DFT results

At the DFT-HSE06 level, a strontium substitutional on hafnium adjacent to an interstitial hydrogen atom (Sr_{Hf}–H_{i}) in monoclinic HfO2 (charge 0, spin 1/2, about C1 symmetry, nucleus: Hf with 7 O at 1.97 to 2.32 Å, 2.1 Å from the atom with the most spin) (remark: this charge is never the stable one; the isotropic part lacks core polarization) shows a principal ¹⁷⁷Hf hyperfine value (smallest in size) of -21.3 MHz, a principal ¹⁷⁷Hf hyperfine value (middle in size) of -23.2 MHz and a principal ¹⁷⁷Hf hyperfine value (largest in size) of -25.4 MHz.
At the DFT-HSE06 level, a tin substitutional on hafnium (SnHf) in hafnon (HfSiO4) (charge +1, spin 1/2, about C1 symmetry, nucleus: Hf with 8 O at 2.05 to 2.28 Å, 2.12 Å from the atom with the most spin) (remark: the isotropic part lacks core polarization) shows a principal ¹⁷⁷Hf hyperfine value (smallest in size) of -15.8 MHz, a principal ¹⁷⁷Hf hyperfine value (middle in size) of -17.0 MHz and a principal ¹⁷⁷Hf hyperfine value (largest in size) of -18.3 MHz.
At the DFT-HSE06 level, an aluminum substitutional on hafnium adjacent to a tungsten substitutional on hafnium (AlHf–WHf) in Hf1 O4 Zr1 (Pc, monoclinic) (polar orthorhombic phase, Hf and Zr in alternate (001) planes, charge 0, spin 1/2, about C1 symmetry, nucleus: Hf with 7 O at 2.03 to 2.26 Å, 3.79 Å from the atom with the most spin) (remark: hardly checked against measurements for such a metal; the isotropic part lacks core polarization) shows a principal ¹⁷⁷Hf hyperfine value (smallest in size) of 2.81 MHz, a principal ¹⁷⁷Hf hyperfine value (middle in size) of 2.94 MHz and a principal ¹⁷⁷Hf hyperfine value (largest in size) of 3.90 MHz.
At the DFT-HSE06 level, a hafnium substitutional on silicon adjacent to an oxygen substitutional on nitrogen (HfSi–ON) in beta-Si3N4 (charge 0, spin 1/2, on the N site with 3 Si at a mean 1.73 Å, about Cs symmetry, nucleus: Hf with 4 N at 1.99 to 2.61 Å and 1 O at 2.08 Å, part of the defect and with the most spin) (remark: hardly checked against measurements for such a metal; this charge is never the stable one; the orbital term is left out, and may be large; the isotropic part lacks core polarization) shows a principal ¹⁷⁷Hf hyperfine value (smallest in size) of -13.7 MHz, a principal ¹⁷⁷Hf hyperfine value (middle in size) of -18.5 MHz and a principal ¹⁷⁷Hf hyperfine value (largest in size) of 22.3 MHz.
At the DFT-HSE06 level, a carbon substitutional on oxygen adjacent to a hafnium substitutional on zirconium (CO–HfZr) in monoclinic ZrO2 (P2_1/c, monoclinic) (charge +1, spin 1/2, on the O site with 3 Zr at a mean 2.09 Å, about C1 symmetry, nucleus: Hf with 6 O at 2.08 to 2.27 Å and 1 C at 2.22 Å, part of the defect, 2.22 Å from the atom with the most spin) (remark: the isotropic part lacks core polarization) shows a principal ¹⁷⁷Hf hyperfine value (smallest in size) of -12.5 MHz, a principal ¹⁷⁷Hf hyperfine value (middle in size) of -16.3 MHz and a principal ¹⁷⁷Hf hyperfine value (largest in size) of -17.3 MHz.
At the DFT-HSE06 level, a hafnium substitutional on yttrium adjacent to an interstitial hydrogen atom (Hf_{Y}–H_{i}) in cubic Y2O3 (charge +1, spin 1/2, on the Y site with 6 O at a mean 2.28 Å, about C1 symmetry, nucleus: Hf with 6 O at 2.11 to 2.12 Å, part of the defect, 4.42 Å from the atom with the most spin) (remark: this charge is never the stable one; the isotropic part lacks core polarization) shows a principal ¹⁷⁷Hf hyperfine value (smallest in size) of 4.60 MHz, a principal ¹⁷⁷Hf hyperfine value (middle in size) of 4.63 MHz and a principal ¹⁷⁷Hf hyperfine value (largest in size) of 6.34 MHz.
According to DFT-HSE06, a hafnium substitutional on silicon adjacent to a hafnium substitutional on silicon (HfSi–HfSi) in low quartz (SiO2) (charge -1, spin 1/2, about C1 symmetry, nucleus: Hf with 4 O at 1.93 to 1.96 Å, part of the defect, 3.04 Å from the atom with the most spin) (remark: hardly checked against measurements for such a metal; the orbital term is left out, and may be large; the isotropic part lacks core polarization) has a principal ¹⁷⁷Hf hyperfine value (smallest in size) of 158 MHz, a principal ¹⁷⁷Hf hyperfine value (middle in size) of 166 MHz and a principal ¹⁷⁷Hf hyperfine value (largest in size) of 209 MHz.